First-principles data

## ordered GeTe₀.₅Se₀.₅ (space group R-3m)
hybrid DFT (HSE06) results
computed bandgap: 0.52 eV

## BaBi₃O₄SeI (space group Pmn2₁)
DFT (r2SCAN) results
computed bandgap: 1.59 eV

## VO2F (space group Cc)
DD-r²SCANH results
computed bandgap: 4.21 eV

## WTe₃O₉ (space group R-3)
r²SCAN+rVV10 results
computed bandgap: 3.17 eV

## CuAlSi2As4 (space group Pc)
DD-r²SCANH with spin-orbit coupling results
computed bandgap: 1.30 eV

## MgAl₂SiN₄ (space group Cmc2₁)
DD-RSH-CAM results
computed bandgap: 6.12 eV

## thallium magnesium telluride Tl₂MgTe₂ (space group Ibam)
hybrid DFT (HSE06) results
computed bandgap: 1.74 eV

## Cs₂AlTi₂BO₈ (space group Pna2₁)
G0W0 with spin-orbit coupling results
computed bandgap: 6.91 eV

## Rb2Li2HgCdS4 (space group P-4m2)
hybrid DFT (HSE06) results
computed bandgap: 2.47 eV

## Ge₂SbO₆ (space group P4₂/mnm)
r²SCAN+rVV10 results
computed bandgap: 0.00 eV

## thorium protactinium carbide Th₃PaC₄ (space group I4/mmm)
DFT (PBEsol) results
computed bandgap: 0.00 eV

## potassium copper zinc phosphide KCuZnP₄ (space group F222)
hybrid DFT (HSE06) results
computed bandgap: 0.53 eV

## CdIn intermetallic (space group P4/nmm)
r²SCAN+rVV10 results
computed bandgap: 0.00 eV

## cubic spinel zinc germanate (space group Fd-3m)
DD-RSH-CAM with spin-orbit coupling results
computed bandgap: 4.90 eV
measured: Zn2GeO4 (R-3): band gap = 4.68 eV

## BaBe2S3 (space group Cmcm)
hybrid DFT (HSE06) results
computed bandgap: 3.92 eV

## Ag₂CdGeTe₄ (space group I-4m2)
hybrid DFT (HSE06) results
computed bandgap: 0.00 eV